DFT results

Task: estimate the r2SCAN+rVV10 result for Ag_6 supported on the 0.5 ML (2×1) phase of O chemisorbed in the threefold hollows of Mo(110) (most favorable stacked or standing-up configuration).
Answer: shortest Ag-Ag distance in the cluster 2.67 Å, d_min(O_surf) 2.38 Å, sum of the Bader charges of the cluster atoms 0.03 e, ms of the cluster (Hirshfeld, net) 0.0 μB and adhesion energy relative to the free cluster frozen in its supported geometry (positive = bound) 7.73 eV

Q: What does r2SCAN+rVV10 give for Ag_3 supported on the 0.5 ML (2×1) phase of O chemisorbed in the threefold hollows of W(110) (most favorable stacked or standing-up configuration)?
A: The shortest Ag-Ag distance in the cluster is 2.66 Å, the d_min(W_surf) is 2.82 Å, the sum of the Bader charges of the cluster atoms is -0.07 e, the ms of the cluster (Hirshfeld, net) is 0.0 μB and the adhesion energy relative to the free cluster frozen in its supported geometry (positive = bound) is 4.44 eV.

Q: What does PBEsol give for a supported Ag_2 cluster on bare RuAl(110) (most favorable stacked or standing-up configuration)?
A: The shortest Ag-Ag distance in the cluster is 2.56 Å, the d_min(Ru_surf) is 2.64 Å, the sum of the Bader charges of the cluster atoms is -0.19 e, the ms of the cluster (Hirshfeld, net) is 0.0 μB and the adhesion energy relative to the free cluster frozen in its supported geometry (positive = bound) is 2.06 eV.